* WIr (space group P4/mmm): HSE06 near-Fermi-level density of states (DOS, window half-width ≈ 0.2 eV) 0.317 states/eV per atom, average Fermi velocity 10.19 10⁵ m/s